DFT results

DFT (PBEsol) run on Zr2InC MAX phase, (0001) plane strained biaxially by -1% finished: strain energy per atom = 3.496 meV atom⁻¹, average in-plane stress (tensile positive) = -3.067 GPa
SevenNet-l3i5 (machine-learned potential) run on rutile-type SiO2, sheared by +6.75% between the [001] and [110] axes finished: strain energy per atom = 21.76 meV atom⁻¹, σ_shear = 12.79 GPa
DFT (PBE) run on ordered Zr0.75Ti0.25O2 (Amm2, no. 38), uniaxial strain ∥ [100]: -1.5% finished: strain energy per atom = 1.176 meV atom⁻¹, uniaxial tensile stress (negative in compression) = -2.141 GPa
DFT (PBEsol) run on ordered WGe0.2Si1.8 (Imm2, no. 44), -3.6% [010] uniaxial strain, lateral dimensions fixed (remark: doubtful) finished: strain energy per atom = 25.07 meV atom⁻¹
PET-OMat-S (machine-learned potential) run on rutile NiF2 (P42/mnm), -0.8% biaxial strain in the (001) plane finished: strain energy per atom = 0.803 meV atom⁻¹, average in-plane stress (tensile positive) = -1.409 GPa
DFT (PBE) run on zincblende GaSb, (110) plane strained biaxially by +0.75% finished: strain energy per atom = 0.864 meV atom⁻¹, average in-plane stress (tensile positive) = 0.707 GPa
DFT (PBE) run on TaNbO5 (Pm, no. 6), (010) plane strained biaxially by +1.2% finished: strain energy per atom = 5.475 meV atom⁻¹, average in-plane stress (tensile positive) = 5.197 GPa
PET-OMat-S (machine-learned potential) run on ordered Cd0.5Zn0.5S (P3m1, no. 156), uniaxial strain ∥ [0001]: -3.6% finished: strain energy per atom = 8.372 meV atom⁻¹, uniaxial tensile stress (negative in compression) = -3.128 GPa
DFT (PBEsol) run on ordered Sn0.5Ge0.5 (R-3m, no. 166), (0001) plane strained biaxially by +3% finished: strain energy per atom = 16.59 meV atom⁻¹, average in-plane stress (tensile positive) = 3.152 GPa
DFT (r2SCAN) run on Ga2AlAsSb2 (Imm2), -1% biaxial strain in the (001) plane finished: strain energy per atom = 1.775 meV atom⁻¹, average in-plane stress (tensile positive) = -1.026 GPa
DFT (LDA) run on SnGeBi2Te5 (R3m, no. 160), (0001) plane strained biaxially by -1% finished: strain energy per atom = 1.558 meV atom⁻¹, average in-plane stress (tensile positive) = -0.806 GPa
PET-MAD-S 1.6 (machine-learned potential) run on ordered W0.75Mo0.25O3 (Amm2, no. 38), uniaxial strain ∥ [100]: -3% finished: strain energy per atom = 8.251 meV atom⁻¹, uniaxial tensile stress (negative in compression) = -6.351 GPa
MACE-MPA-0 (machine-learned potential) run on TaMoN (P4/nmm, no. 129), (110) plane strained biaxially by -0.75% finished: strain energy per atom = 2.137 meV atom⁻¹, average in-plane stress (tensile positive) = -3.781 GPa
DFT (LDA) run on Cs4PbSnSe6 (Cm, no. 8), (001) plane strained biaxially by +1% finished: strain energy per atom = 0.649 meV atom⁻¹, average in-plane stress (tensile positive) = 0.273 GPa
DFT (PBEsol) run on Ge5SSe2Te2 (Cm), -3% biaxial strain in the (001) plane finished: strain energy per atom = 9.744 meV atom⁻¹, average in-plane stress (tensile positive) = -1.747 GPa
PET-OMAD-S (machine-learned potential) run on Co2ZrSi2 (I4/mmm, no. 139), (001) plane strained biaxially by -3% finished: strain energy per atom = 26.33 meV atom⁻¹, average in-plane stress (tensile positive) = -11.22 GPa